Bi<sub>2</sub>La<sub>2</sub>O<sub>4</sub>SeS in Pm
functional: MACE-MPA-0 (machine-learned potential)
aggregate shear-wave velocity V<sub>S</sub>: 1.744 km/s
elastic Debye temperature θ<sub>D</sub>: 211.3 K

PtMo<sub>3</sub>Nb<sub>2</sub>Ta<sub>2</sub> in Pmmm
functional: MACE-MPA-0 (machine-learned potential)
aggregate shear-wave velocity V<sub>S</sub>: 2.555 km/s
elastic Debye temperature θ<sub>D</sub>: 333.2 K

GaAl<sub>4</sub>CuO<sub>8</sub> in R3m
functional: MACE-MPA-0 (machine-learned potential)
aggregate shear-wave velocity V<sub>S</sub>: 4.433 km/s
elastic Debye temperature θ<sub>D</sub>: 690.0 K

Na8Se3S in Pm-3m
functional: PET-MAD-S 1.6+D3(BJ) (machine-learned potential)
aggregate shear-wave velocity V<sub>S</sub>: 2.576 km/s
elastic Debye temperature θ<sub>D</sub>: 293.2 K

HgAg<sub>2</sub>GeTe<sub>3</sub>S in Cm
functional: MACE-MPA-0 (machine-learned potential)
aggregate shear-wave velocity V<sub>S</sub>: 1.276 km/s
elastic Debye temperature θ<sub>D</sub>: 136.2 K

AlIn<sub>2</sub>YN<sub>4</sub> in Pmm2
functional: DFT-PBEsol
aggregate shear-wave velocity V<sub>S</sub>: 2.890 km/s
elastic Debye temperature θ<sub>D</sub>: 396.1 K

GaNa<sub>4</sub>Br<sub>5</sub> in I4/m
functional: DFT-PBEsol
aggregate shear-wave velocity V<sub>S</sub>: 1.781 km/s
elastic Debye temperature θ<sub>D</sub>: 197.7 K

Cu3In2GaTe6 in Cm
functional: PET-OMAD-S (machine-learned potential)
aggregate shear-wave velocity V<sub>S</sub>: 1.731 km/s
elastic Debye temperature θ<sub>D</sub>: 188.8 K

Al<sub>3</sub>Ir<sub>2</sub>Mn in P4/mmm
functional: DFT-PBEsol
aggregate shear-wave velocity V<sub>S</sub>: 3.222 km/s
elastic Debye temperature θ<sub>D</sub>: 453.7 K

Mo2CoPt5 in Amm2
functional: SevenNet-0 (machine-learned potential)
aggregate shear-wave velocity V<sub>S</sub>: 1.806 km/s
elastic Debye temperature θ<sub>D</sub>: 246.0 K

SrBi2ZrO6 in R3
functional: DFT-PBEsol
remark: doubtful: two programs disagree under PBEsol
aggregate shear-wave velocity V<sub>S</sub>: 1.600 km/s
elastic Debye temperature θ<sub>D</sub>: 216.1 K

MnCuYGe<sub>2</sub> in I-4m2
functional: HISS
aggregate shear-wave velocity V<sub>S</sub>: 2.848 km/s
elastic Debye temperature θ<sub>D</sub>: 359.6 K

Cd<sub>2</sub>GeSiAs<sub>2</sub>P<sub>2</sub> in C2
functional: PET-OMAD-S (machine-learned potential)
aggregate shear-wave velocity V<sub>S</sub>: 2.551 km/s
elastic Debye temperature θ<sub>D</sub>: 298.9 K

Zn<sub>2</sub>PbCs<sub>2</sub>Se<sub>4</sub> in C2/m
functional: DFT-PBEsol
aggregate shear-wave velocity V<sub>S</sub>: 1.676 km/s
elastic Debye temperature θ<sub>D</sub>: 179.0 K

ordered AlP<sub>0.6</sub>As<sub>0.4</sub> in I-4m2
functional: DFT-PBEsol
aggregate shear-wave velocity V<sub>S</sub>: 3.837 km/s
elastic Debye temperature θ<sub>D</sub>: 458.2 K

NiCuPt<sub>10</sub> in Imm2
functional: PET-OMat-S (machine-learned potential)
aggregate shear-wave velocity V<sub>S</sub>: 1.554 km/s
elastic Debye temperature θ<sub>D</sub>: 212.1 K

Ba4AsP11 in P1
functional: PET-MAD-S 1.6 (machine-learned potential)
aggregate shear-wave velocity V<sub>S</sub>: 2.339 km/s
elastic Debye temperature θ<sub>D</sub>: 262.8 K

Na<sub>2</sub>KCsC<sub>4</sub> in Pmm2
functional: PET-OMat-S (machine-learned potential)
aggregate shear-wave velocity V<sub>S</sub>: 1.821 km/s
elastic Debye temperature θ<sub>D</sub>: 215.4 K

KRbCl<sub>2</sub>F<sub>2</sub> in Cmcm
functional: PET-MAD-S 1.6 (machine-learned potential)
aggregate shear-wave velocity V<sub>S</sub>: 1.766 km/s
elastic Debye temperature θ<sub>D</sub>: 206.4 K

Al<sub>2</sub>GaAs<sub>2</sub>P in I-4m2
functional: DFT-PBEsol
aggregate shear-wave velocity V<sub>S</sub>: 3.343 km/s
elastic Debye temperature θ<sub>D</sub>: 395.2 K

MgCeSn in I4/mmm
functional: DFT-r2SCAN
aggregate shear-wave velocity V<sub>S</sub>: 2.586 km/s
elastic Debye temperature θ<sub>D</sub>: 282.1 K

SnBaF₄ in Amm2
functional: DFT-PBEsol
aggregate shear-wave velocity V<sub>S</sub>: 1.892 km/s
elastic Debye temperature θ<sub>D</sub>: 238.0 K

MnAlH6 in R-3
functional: DFT-r2SCAN
remark: doubtful: it relaxed to a cell whose proportions differ from the given one's by over 8%
aggregate shear-wave velocity V<sub>S</sub>: 3.819 km/s
elastic Debye temperature θ<sub>D</sub>: 584.9 K

In<sub>2</sub>La<sub>2</sub>Si<sub>3</sub>Ge in P3m1
functional: MACE-MPA-0 (machine-learned potential)
aggregate shear-wave velocity V<sub>S</sub>: 2.103 km/s
elastic Debye temperature θ<sub>D</sub>: 242.9 K